Calculated properties

- Fm-3m MgO(100) on I4/mcm SrS2(112): r2SCAN+rVV10 with HSE06 band edges barrier height for holes going from MgO to SrS2 -2.41 eV, barrier height for electrons going from SrS2 to MgO 1.91 eV
- R-3m NaYS2(10-14) on Immm K2PtS2(011): r2SCAN+rVV10 with HSE06 band edges barrier height for holes going from NaYS2 to K2PtS2 -1.24 eV, barrier height for electrons going from K2PtS2 to NaYS2 -0.463 eV
- TiPtSn(100) (F-43m) grown on FeSi(100) (P213), lattice match 2: r2SCAN+rVV10 with HSE06 band edges barrier height for holes going from TiPtSn to FeSi 0.371 eV, barrier height for electrons going from FeSi to TiPtSn 0.121 eV
- SrS2(001) (I4/mcm) grown on Th3P4(100) (I-43d): r2SCAN+rVV10 with HSE06 band edges barrier height for holes going from SrS2 to Th3P4 -0.0274 eV, barrier height for electrons going from Th3P4 to SrS2 1.80 eV
- Ba2ZnBi2(110) (Ibam) grown on Sb2TeSe2(0001) (R3m): r2SCAN+rVV10 with HSE06 band edges barrier height for holes going from Ba2ZnBi2 to Sb2TeSe2 1.44 eV, barrier height for electrons going from Sb2TeSe2 to Ba2ZnBi2 0.964 eV
- MgO(100) (Fm-3m) grown on FeAs2(101) (Pnnm): r2SCAN+rVV10 with HSE06 band edges barrier height for holes going from MgO to FeAs2 -2.30 eV, barrier height for electrons going from FeAs2 to MgO 3.07 eV
- Pna21 ZnSiN2(100) on P63mc ZnO(10-10): r2SCAN+rVV10 with HSE06 band edges barrier height for holes going from ZnSiN2 to ZnO 0.589 eV, barrier height for electrons going from ZnO to ZnSiN2 2.95 eV
- Rh2O3(100) (Pbcn) grown on Ga2O3(01-12) (R-3c): r2SCAN+rVV10 with HSE06 band edges barrier height for holes going from Rh2O3 to Ga2O3 1.64 eV, barrier height for electrons going from Ga2O3 to Rh2O3 -0.433 eV
- ZrO2(111) (Fm-3m) grown on Cu2O(111) (Pn-3m): r2SCAN+rVV10 with HSE06 band edges barrier height for holes going from ZrO2 to Cu2O -2.29 eV, barrier height for electrons going from Cu2O to ZrO2 0.756 eV
- Ia-3d Y3Al5O12(110) on Pnma LaLuO3(001): r2SCAN+rVV10 with HSE06 band edges barrier height for holes going from Y3Al5O12 to LaLuO3 -0.823 eV, barrier height for electrons going from LaLuO3 to Y3Al5O12 -1.13 eV
- CdS(11-20) (P63mc) grown on CaWO4(112) (I41/a): r2SCAN+rVV10 with HSE06 band edges barrier height for holes going from CdS to CaWO4 1.95 eV, barrier height for electrons going from CaWO4 to CdS -1.44 eV
- GdGaO3(001) (Pnma) grown on CaMg2Bi2(10-11) (P-3m1): r2SCAN+rVV10 with HSE06 band edges (remark: 4f levels left out) barrier height for holes going from GdGaO3 to CaMg2Bi2 -4.50 eV, barrier height for electrons going from CaMg2Bi2 to GdGaO3 0.751 eV